DFT results

1. tetragonal ReSi4V (P4/mmm, #123): DFT (PBEsol) density 7.67 g cm⁻³, electronic density of states at the Fermi level N(EF) 0.17 per eV per atom
2. ThSi2-type barium digermanide: DFT (PBE) density 5.45 g cm⁻³, E_hull (compound itself excluded from the hull) 26 meV atom⁻¹, cohesive energy of the solid 3.64 eV per atom, electronic density of states at the Fermi level N(EF) 0.40 per eV per atom [observed: density 5.6 g/cm³ (alpha-ThSi2 type, high-pressure phase, measured density)]
3. hexagonal Au3BaSi3Th2 (P-6m2, #187): DFT (PBE) density 9.81 g cm⁻³, E_hull (compound itself excluded from the hull) 26 meV atom⁻¹, cohesive energy of the solid 4.88 eV per atom, electronic density of states at the Fermi level N(EF) 0.52 per eV per atom
4. hexagonal AgSnY (P63mc, #186): DFT (r2SCAN) density 7.34 g cm⁻³, E_hull (compound itself excluded from the hull) -83 meV atom⁻¹, cohesive energy of the solid 4.08 eV per atom, electronic density of states at the Fermi level N(EF) 0.13 per eV per atom